Simulation summary

the elementary step Ni(PF3)4* → Ni(PF3)3* + PF3* on NiSi(111) (Ni/Si termination) precovered with 5.2 Cl per nm² (A = 1.54 nm²) was studied in r2SCAN+rVV10//rev-vdW-DF2 (remark: the same calculation in rev-vdW-DF2 missed its lab check on clean surfaces' barriers; the barrier may be too high, as the path starts above the reactants' lowest state; the layer rearranges into a higher form than its reference, and a lower one may exist; the search may have missed a lower arrangement of the layer; the clean surface was searched harder than the layer), where its transition-state energy relative to that on the clean surface, both referenced to the gas phase equals 0.99 eV.
Within r2SCAN ΔSCF on r2SCAN+rVV10 geometries, an In atom (in C2H6In; bonded to 2 C, and to Ge of the surface) of reacted InMe3 (split into C2H6In (on Ge) and CH3 (on Ge)) on Ge(100)-(2×1), with one H on each dimer atom (coverage 0.78 per nm²) (remark: its lab check passed, but had no case like this; its calibration, in a metal, may not carry over; other products may be lower) is found to have an In 3d5/2 core ionization energy (relative to the vacuum level of the surface with no adsorbate, calibrated using one experimental peak) of 449.30 eV.
A defect pair of an interstitial H atom and a missing Ga atom (H_i–v_Ga) in GaP (charge 0, spin 1, about C3v symmetry, nucleus: H with 1 P at 1.41 Å, part of the defect, 2.86 Å from the atom with the most spin) was studied in HSE, where its ¹H isotropic hyperfine coupling constant equals 0.61 MHz, its ¹H dipolar hyperfine coupling T (A∥ = a_iso + 2T) equals 0.64 MHz and its spin density integrated over the atom's Voronoi cell equals 0.039 electrons.
rutile TiO2 with 3 Sb for Ti and 1 Li for Ti in 16 formula units (lowest arrangement found, stress-free, space group C2, the ideal rutile cell's axes a ≤ b) was studied in GGA-PBEsol (remark: the same calculation in PBEsol on the r2SCAN+rVV10 structure missed its lab check; the rutile cell can't hold a distortion that may lower it; its symmetry isn't settled), where its ε_∞ along a equals 6.09, its b-axis optical permittivity equals 6.15 and its high-frequency dielectric constant along c equals 7.22.
the product adduct in the gas-phase ligand-exchange reaction of NiCl2 with In(CH3)3 to give Ni(CH3)Cl and In(CH3)2Cl (2S+1 = 3) was studied in ωB97X-D3(BJ), where its r(Ni–Cl) of the scissile bond equals 2.27 Å, its MBO of the Ni–Cl bond that breaks in the reaction equals 0.60, its r(In–C) of the scissile bond equals 4.60 Å, its MBO of the In–C bond that breaks in the reaction equals 0.00, its distance between the Ni and C atoms that become bonded in the reaction equals 1.94 Å and its MBO of the Ni–C bond that forms in the reaction equals 1.04.
An O atom (bonded to 2 Ga and 1 Zn; 3.56 Å from the defect) at an O vacancy (charge +2; the missing O was bonded to 4 Zn; nearest metals Zn at 2.3 Å, Zn at 2.5 Å, Zn at 2.7 Å, Zn at 2.7 Å and Ga at 3.3 Å) in amorphous Ga-Zn-O with Ga:Zn = 1:1 was studied in HSE06 on r2SCAN geometries (remark: such values missed their lab check; a learned potential made the glass), where its oxygen-17 quadrupolar coupling C_Q equals 5.73 MHz.
P substituting for W in free-standing monolayer 2H-WS2 was studied in r2SCAN+rVV10 (remark: not checked against measurements), where its formation energy when neutral (from black P and bcc W) equals 5.33 eV.
Within harmonic transition-state theory on RPBE//rev-vdW-DF2, the step SiHN(CH3)2* → N(CH3)2* + SiH* on the tetragonal polymorph of MoSi2, (110) facet, Mo/Si-terminated is found to have a log10(k_1/s⁻¹), forward step, T = 200 °C of 6.9, a log10(k_1/s⁻¹), forward step, T = 300 °C of 8.1, a log10(k_1/s⁻¹), forward step, T = 400 °C of 8.9 and a common logarithm of the rate constant of the back reaction in s⁻¹ per site, at 300 °C and unit coverages of 6.2.
An ordered monolayer of the amine C18H39N (R-NH2 → RNH2*, R = octadecyl) on unfunctionalized AlN(10-10) was studied in rev-vdW-DF2 (remark: this kind of calculation missed its lab check; at one density or more, protons moved, so the layer isn't quite the equation's product), where its packing density with the lowest energy per molecule among 2.59, 3.24 and 4.32 equals 2.59 molecules/nm².
The reaction Co* + 2 Cl* + 2 HI(g) → CoI2(g) + 2 HCl(g) at the added Co atom (originally bonded to 4 Cl) on CoCl2(10-14) plus one CoCl2 unit (cell area 1.49 nm²) was studied in RPBE//r2SCAN+rVV10 (remark: r2SCAN+rVV10 missed its lab check on which materials etch; its electronic state is in doubt), where its total reaction energy per atom removed equals -0.10 eV.
Substitutional Cr on the Nb site (Cr_Nb) in NbSi2 (space group P6222, #180) (chemical-potential range limited by precipitation of the pure elements or by vacancies forming spontaneously, without other compounds as competing phases) was studied in r²SCAN (remark: not checked against measurements), where its defect formation energy of dissolved Cr, Nb-rich chemical potentials, bulk Cr reference equals 1.58 eV and its defect formation energy of dissolved Cr, Si-rich chemical potentials, bulk Cr reference equals -0.02 eV.
interstitial H in non-crystalline In-Sn oxide of metal ratio In:Sn = 5:1 (electron chemical potential at the CBM, ½H2 as the reservoir) was studied in HISS (remark: a learned potential made the glass; not checked against measurements), where its std. dev. over samples of E_f at the most stable site, charge +1 equals 0.07 eV and its standard deviation across samples of the formation energy at the most stable site in charge state -1 (hydride only for charge -1) equals 0.30 eV.